DFT results

Compound & Symmetry & System & Theory & Remark & Vacuum work function [eV] \\
\hline
ZnCuPt2 & #166 & (11-20) surface, 4.1 Å slab & DFT (r2SCAN) & - & 4.88 \\
Mo2TiZrC4 & #12 & (010) surface, 6.2 Å slab & HISS & - & 3.80 \\
SnAgY & #186 & (10-10) surface, 4.0 Å slab & WC & - & 3.83 \\
Hf2ZrIn3 & - & (010) film, about 13 Å thick ({110} on the underlying tetragonal axes) & hybrid DFT (HSE06) & - & 3.98 \\
Cu2YSi2 & - & slab model of the (100) surface, roughly 8 Å in thickness, outermost Cu sites occupied by Ag & HISS & - & 4.41 \\
Pd2ZrSi2 & #36 & (010) surface, 11.2 Å slab & HSE12s & - & 4.25 \\
AlZn2Y2 & #127 & (100) surface, 13.8 Å slab & r2SCAN+rVV10 & - & 2.98 \\
Pd5Hf3 & #123 & (110) surface, 4.8 Å slab & WC & - & 3.97 \\
BiPdGd & - & slab model of the (110) surface, thickness: approx. 12 Å & HSE12s & doubtful: this k-mesh is coarse for a metal & 3.58 \\
Ti6CN3 & #11 & (001) surface, 8.3 Å slab & DFT (PBEsol) & - & 3.57 \\
In2Pd & #70 & (010) surface, 9.8 Å slab & hybrid DFT (HSE06) & - & 4.08 \\
Ga2NiBa & #63 & (001) surface, 7.1 Å slab & DFT (r2SCAN) & - & 3.33 \\